DFT results

When Sr on Hf's site next to Ta on Hf's site in monoclinic HfO2 [P21/c] (charge 0, spin 1/2, about C1 symmetry, nucleus: Hf with 7 O at 2.02 to 2.46 Å, 2.03 Å from the atom with the most spin) is calculated with PBEsol on HSE06 geometries, the net spin on the atom (in its Voronoi cell) is -0.010 electrons.

When the V_C-Sc_Si complex in 4H-SiC (4H polytype, charge 0, spin 1/2, on the hexagonal site of C and the quasi-cubic site of Si, about Cs symmetry, nucleus: Sc with 4 C at 2.13 to 2.91 Å, part of the defect, 2.84 Å from the atom with the most spin) is calculated with PBEsol on HSE06 geometries, the net spin on the atom (in its Voronoi cell) is 0.157 electrons.